Calculated properties

ordered Ba₀.₅Ca₀.₅As₀.₅P₀.₅ [#156] / BEEF-vdW / volume: 31 Å³/atom
(010)-oriented CaSr₂P₄ surface [#43], 8.6 Å film / SCAN / ionization energy: 3.3 eV